Computed values

Within DFT (LDA), a sheet of Pt2Se3Te (P2/m) (1 layer) is found to have an ionization potential (IP) of 5.41 eV.

The (010) surface of NaO (Immm) (14.5 Å film) was studied in HISS, where its ionization potential (IP) equals 5.44 eV.

The (001) surface of SiSn (I213) (3.6 Å film, hydrogen-capped) was studied in HSEsol, where its ionization potential (IP) equals 5.11 eV.

the monoclinic SrAg2Te2 (001) surface (C2/c, no. 15) (thickness t = 10.1 Å) was studied in DFT-PBEsol, where its ionization potential (IP) equals 4.80 eV.